Computed values

| crystal | symmetry | system | functional | remark | result |
|---|---|---|---|---|---|
| Cs2NaErF6 | #225 | - | r²SCAN | 4f levels left out | hydrostatic pressure coefficient of the energy gap 165 meV/GPa; computed slope of Eg versus the natural logarithm of volume -6.43 eV; computed volume deformation potential of the minimum direct band gap -6.55 eV; bulk modulus 38.8 GPa |
| Gd2Zn(SO4)2(TeO3)2 | #2 | - | r²SCAN | - | absolute value of eQV_zz/h at the zinc nucleus 14.2 MHz; highest pure quadrupole resonance frequency of zinc 3.87 MHz; principal component of the electric field gradient at the tellurium site -48.9 ×10²¹ V/m²; EFG asymmetry parameter η at the Te site 0.14; principal component of the electric field gradient at the sulfur site 1.82 ×10²¹ V/m²; EFG asymmetry parameter η at the S site 0.65 |
| MgPtGe2 | #63 | - | r²SCAN | - | orbital-resolved DOS at EF for Pt 5d (eV⁻¹ per Pt atom) 0.20; orbital-resolved DOS at EF for Ge 4s (eV⁻¹ per Ge atom) 0.10; orbital-resolved DOS at EF for Ge 4p (eV⁻¹ per Ge atom) 0.23 |
| Ir3PtCu2B3 | #38 | 193Ir Mössbauer effect | r²SCAN | - | average Mössbauer isomer shift (IS) referenced to iridium metal -0.48 mm/s |
| URhPO | #129 | - | r²SCAN | - | magnetic moment per atom 0.57 μB per atom |
| SrIn2Al2 | #139 | - | r²SCAN | - | mean net atomic charge of Sr from Bader analysis 1.39 e; mean net atomic charge of In from Bader analysis -1.16 e; mean net atomic charge of Al from Bader analysis 0.46 e |
| Sc3PtGa3 | #12 | - | r²SCAN | - | DOS at the Fermi level 0.48 per eV per atom |
| Mg5CrS6 | #12 | - | HSE06 | - | computed bandgap energy 2.08 eV |
| Fe5Ir | #123 | - | r²SCAN | - | mean Fe Bader volume 11.3 Å^3; mean Ir Bader volume 17.6 Å^3 |
| K3Ca2PaSe6 | #12 | - | r²SCAN+rVV10 | - | VBM-referenced center of mass of the occupied Se 4p partial DOS -1.01 eV |
| SrCu2O3 | #65 | - | r²SCAN shifted to the HSE06 gap | - | computed energy difference ΔE (absorption onset minus band gap) 0.32 eV; lowest photon energy with direct absorption coefficient α_dir ≥ 10 μm⁻¹ 3.62 eV; direct absorption coefficient at 589 nm 0.00 per μm; maximum theoretical PV efficiency for a 0.5-micrometer-thick absorber (direct absorption only) 1.0 % |
| SrAlF6 | #225 | - | r²SCAN | - | free-carrier plasma frequency 0.88 eV; r.m.s. Fermi speed 0.58 ×10⁵ m/s; bulk resistivity × electron mean free path 39.3 ×10⁻¹⁶ Ω m²; spin polarisation of the current -100 % |
| Rh5AuIn4 | #123 | - | r²SCAN | - | per-atom electron population of the occupied In(5p) states 2.0; occupied In 5p band centre relative to EF -4.09 eV |
| LuGaO3 | #185 | - | r²SCAN | - | average electron effective mass 0.38 mₑ |
| AlSbO4 | #30 | - | r²SCAN | - | E_hull 34 meV atom⁻¹; cohesive energy Ec 5.20 eV atom⁻¹; volumetric mass density 5.84 g/cc; formation energy with SOC -2.273 eV atom⁻¹ |
| SrAuBi | #187 | - | HSE06 | - | computed band gap with SOC 0.00 eV |